Simulation summary

triclinic C$_4$H$_5$O$_4$NS (space group P$\bar{1}$)
functional: r2SCAN+rVV10
E above hull: 266 meV atom⁻¹
E$_{coh}$: 4.63 eV atom⁻¹
crystallographic density D$_x$: 1.87 g/cm3

tetragonal Ba$_4$AgZn (space group P4/mmm)
functional: r2SCAN+rVV10
ε″ (interband, 0.5 eV): 30
ε″ (interband, 0.75 eV): 27
ε″ (interband, 1 eV): 26
ε″ (interband, 1.25 eV): 23
ε″ (interband, 1.5 eV): 16
ε″ (interband, 2 eV): 8.2

VPd2Au (space group Pmmm)
functional: r²SCAN
relative change in magnetic moment per unit volumetric strain, (dM/M)/(dV/V): 1.21
K: 169 GPa

monoclinic Mo$_2$Mn$_4$Zn$_3$C$_3$ (space group C2/c)
functional: r²SCAN
formation energy: -0.07 eV atom⁻¹

Ba2ZnSb (space group Amm2)
functional: r2SCAN+rVV10
magnetic polarization J: 0.053 T
spin polarization of the density of states at the Fermi level: 18 %

Lu2FeGa8 (space group P4/mmm)
functional: r²SCAN
modulus of rigidity (G): 51.7 GPa
Young's modulus (Y): 128 GPa
Poisson's ratio: 0.24
crystallographic density D$_x$: 8.46 g/cm3
K: 82.6 GPa
universal anisotropy index A^U: 0.12

orthorhombic Ca$_2$FeRhSn$_4$ (space group Amm2)
functional: r²SCAN
V$_{zz}$(Fe): -4.35 ×10²¹ V/m²
(V$_{xx}$ − V$_{yy}$)/V$_{zz}$ at the Fe site: 0.90
V$_{zz}$(Rh): 3.30 ×10²¹ V/m²
(V$_{xx}$ − V$_{yy}$)/V$_{zz}$ at the Rh site: 0.68

tetragonal Rh$_3$GeB (space group P4/mbm)
functional: r²SCAN
bare Drude plasma energy: 1.55 eV
lowest principal unscreened plasma frequency: 1.21 eV
energy of the lowest-lying plasmon: 16.16 eV
solar absorptance at zero transmittance: 46 %
daylight transmission at 10 nm thickness: 20 %
spectral extent of optical hyperbolicity: 0.00 eV

orthorhombic Sr$_2$CdAs$_2$ (space group Cmc2$_1$)
functional: r2SCAN+rVV10 shifted to the HSE06 gap
calculated absorption onset energy minus bandgap: 0.17 eV
optical absorption edge at 10 μm⁻¹ (direct transitions only): 2.30 eV
α$_{direct}$ at λ = 589 nm: 5.3 per μm
η$_{max}$ of an ideal 0.5 μm thick solar cell (direct transitions only): 27.9 %

rhombohedral Rb$_4$Ac$_3$PuTe$_8$ (space group R$\bar{3}$m)
functional: r2SCAN+rVV10
magnetic moment per atom: 0.31 μ_B/atom

hexagonal Hf$_5$Al$_3$C (space group P6$_3$/mcm)
functional: r²SCAN
perceptual lightness L*: 76
a*: 3
b* (CIELAB color): 0.00
chroma in the CIE L*a*b* colour space: 3

tetragonal Ra$_2$Ca$_2$Sb$_2$O (space group I4/mmm)
functional: r2SCAN+rVV10
Sb 5s orbital occupancy per atom: 1.8
mean energy of the filled antimony 5s states measured from the valence band edge: -8.00 eV
Sb 5p orbital occupancy per atom: 5.0
mean energy of the filled antimony 5p states measured from the valence band edge: -1.18 eV
O 2p orbital occupancy per atom: 5.4
mean energy of the filled oxygen 2p states measured from the valence band edge: -3.01 eV

hexagonal RbAu$_4$In$_6$ (space group P$\bar{6}$m2)
functional: r²SCAN
ρ × λ (worst axis): 22.5 ×10⁻¹⁶ Ω m²

monoclinic Tl$_2$PbNi$_2$O$_6$ (space group C2/m)
functional: r2SCAN+U
DOS at E$_F$ with SOC: 0.27 per eV per atom

tetragonal La$_2$FeAl$_4$Ge$_2$ (space group I4/mmm)
functional: r²SCAN
La 5d orbital occupancy per atom: 2.3
E$_F$-referenced center of mass of the occupied La 5d partial DOS: -2.38 eV
La 4f orbital occupancy per atom: 0.2
E$_F$-referenced center of mass of the occupied La 4f partial DOS: -1.73 eV
Fe 3d orbital occupancy per atom: 7.1
E$_F$-referenced center of mass of the occupied Fe 3d partial DOS: -1.78 eV

orthorhombic Ba$_2$SnSe$_3$F$_2$ (space group Pnma)
functional: r2SCAN+rVV10
electron effective mass for density of states calculations: 1.2 m_0
effective density of states in the conduction band at 300 K: 3.3e+19 cm^-3
energy distance from the lowest conduction band to the next: 0.00 eV
effective mass (holes): 1.4 m_0
density of states effective mass of holes: 2.5 m_0
VB effective density of states at 300 K: 1e+20 cm^-3

tetragonal Rb$_3$ZnCl$_5$ (space group I4/mcm)
functional: r2SCAN+rVV10 shifted to the HSE06 gap
optical absorption edge at 1 μm⁻¹ (direct transitions only): 5.87 eV
calculated absorption onset energy minus bandgap: 0.11 eV
optical absorption edge at 10 μm⁻¹ (direct transitions only): 6.94 eV
α$_{direct}$ at λ = 589 nm: 0.00 per μm
η$_{max}$ of an ideal 0.5 μm thick solar cell (direct transitions only): 0.0 %

monoclinic Y$_2$Pd$_3$Cu$_2$ (space group C2/m)
functional: r²SCAN
Y 4d contribution to N(E$_F$) in states per eV per Y atom: 0.56
Pd 4d contribution to N(E$_F$) in states per eV per Pd atom: 0.18
Cu 3d contribution to N(E$_F$) in states per eV per Cu atom: 0.091

tetragonal CeNi$_2$Si$_2$ (space group I4/mmm)
functional: r²SCAN
relative change in magnetic moment per unit volumetric strain, (dM/M)/(dV/V): 4.17
K: 135 GPa

orthorhombic LaMgAl (space group Imma)
functional: r²SCAN
perceptual lightness L*: 85
a*: 0.00
b* (CIELAB color): 4
chroma in the CIE L*a*b* colour space: 4

KHg2SeBr8 (space group P-1)
functional: r2SCAN+rVV10
E above hull: 85 meV atom⁻¹
E$_{coh}$: 2.00 eV atom⁻¹
crystallographic density D$_x$: 4.83 g/cm3
formation enthalpy with spin-orbit coupling: -0.581 eV atom⁻¹

hexagonal Ca$_3$AsP$_2$ (space group P$\bar{6}$2m)
functional: r2SCAN+rVV10
bulk modulus K: 56 GPa

monoclinic PdSbSe$_4$ (space group C2/m)
functional: r2SCAN+rVV10
V$_{zz}$(Sb): 3.98 ×10²¹ V/m²
(V$_{xx}$ − V$_{yy}$)/V$_{zz}$ at the Sb site: 0.78
Sb quadrupolar coupling constant C$_Q$ (absolute value): 52.2 MHz
highest NQR transition frequency for Sb: 14.3 MHz

K6PaO6 (space group R-3)
functional: r²SCAN
elastic stiffness constant C$_{11}$: 64.2 GPa
elastic stiffness constant C$_{12}$: 23.0 GPa
elastic stiffness constant C$_{13}$: 20.7 GPa
elastic stiffness constant C$_{33}$: 21.5 GPa
elastic stiffness constant C$_{44}$: 26.3 GPa
elastic stiffness constant C$_{14}$: 5.1 GPa

tetragonal Ti$_8$In (space group I4/mmm)
functional: r²SCAN
reflectivity at 450 nm: 50 %
reflectivity at 550 nm: 56 %
reflectivity at 633 nm: 58 %
reflectivity at 650 nm: 59 %

rhombohedral CsK$_2$VCl$_6$ (space group R3)
functional: HSE
calculated bandgap energy: 3.14 eV

BaSn2BrF5 (space group P4/nmm)
functional: r2SCAN + SOC
magnitude of the valence-band spin splitting: 0.00 meV
linear-in-k valence-band spin-splitting parameter: 0.00 eV Å
spin splitting Δ$_{CB}$: 0.00 meV
conduction band spin splitting parameter α$_c$: 0.00 eV Å

orthorhombic Nb$_6$VSn (space group Cmmm)
functional: r²SCAN
average volume per atom: 17.8 Å³/atom

monoclinic Ca$_2$GaGeP (space group P2$_1$/m)
functional: r2SCAN+rVV10
E above hull: 70 meV atom⁻¹
E$_{coh}$: 3.86 eV atom⁻¹
crystallographic density D$_x$: 3.42 g/cm3

LiScSi2O6 (space group P21/c)
functional: r²SCAN
Sc 3d orbital occupancy per atom: 1.2
mean energy of the filled scandium 3d states measured from the valence band edge: -2.63 eV
Si 3p orbital occupancy per atom: 0.9
mean energy of the filled silicon 3p states measured from the valence band edge: -4.08 eV
O 2p orbital occupancy per atom: 5.1
mean energy of the filled oxygen 2p states measured from the valence band edge: -2.25 eV

monoclinic KNa$_4$SbO$_5$ (space group C2/m)
functional: r²SCAN
hole effective mass at 2° from the c axis: 1.8 m_0
hole effective mass at 2° from the normal to the bc plane: 11 m_0

Am2O3 (space group P-3m1)
functional: HSE
calculated direct gap E$_g$^dir: 2.55 eV